Computed values

r2SCAN run on (100)-oriented NbWCr2N2 surface in #129, d_slab = 9.0 Å (remark: doubtful: it includes the strain energy of another functional's geometry) finished: specific surface energy = 3.3 J/m2
r2SCAN run on TaC in F-43m, (110) surface, 8.5 Å film finished: specific surface energy = 2.4 J/m2; vs measured: TaC (phase not stated): mean surface energy 1.29 J/m² (1373 K)
PBEsol run on GdCl3 in P63/m, (0001) surface, 4.0 Å film finished: specific surface energy = 0.1 J/m2
PBE run on (110)-oriented thortveitite-type indium pyrosilicate surface, d_slab = 15.7 Å finished: specific surface energy = 0.8 J/m2
PBE run on (100)-oriented PbSi2C3 surface in #44, d_slab = 6.5 Å finished: specific surface energy = 2.0 J/m2
LDA run on (001)-oriented γ-lithium metaaluminate surface, d_slab = 9.4 Å (remark: doubtful: it includes the strain energy of another functional's geometry) finished: specific surface energy = 1.8 J/m2
PBEsol run on SnGeSb2 in R3m, (11-20) surface, 4.8 Å film finished: specific surface energy = 0.3 J/m2
LDA run on (001)-oriented Sr2CuO4 surface in #139, d_slab = 12.1 Å (remark: doubtful) finished: specific surface energy = 0.7 J/m2
PBE+D3(BJ) run on In2AlNP2 in P3m1, (11-20) surface, 7.7 Å film (remark: doubtful: it includes the strain energy of another functional's geometry) finished: specific surface energy = 0.9 J/m2
PBEsol run on (10-10)-oriented wurtzite indium monoarsenide surface in #186, d_slab = 18.7 Å finished: specific surface energy = 0.5 J/m2; vs measured: InAs (F-43m): surface energy 0.43 J/m² (single crystal, (110) face, indentation)
MACE-MPA-0 (machine-learned potential) run on (001)-oriented palladium diselenide surface in #205, d_slab = 9.5 Å finished: specific surface energy = 0.2 J/m2
PBEsol run on (11-20)-oriented CaBe2As2 surface in #164, d_slab = 7.7 Å finished: specific surface energy = 0.8 J/m2
PBE run on modderite (cobalt monoarsenide), (010) surface, d_slab = 3.5 Å finished: specific surface energy = 0.6 J/m2
r2SCAN run on (11-20)-oriented CuAl surface in #166, d_slab = 6.9 Å finished: specific surface energy = 1.3 J/m2
LDA run on rutile CrO2 in P42/mnm, (100) surface, 4.4 Å film (remark: doubtful: it includes the strain energy of another functional's geometry) finished: specific surface energy = 1.4 J/m2
PBE run on (010)-oriented NbW4 surface in #69, d_slab = 9.0 Å (remark: doubtful: it includes the strain energy of another functional's geometry) finished: specific surface energy = 3.2 J/m2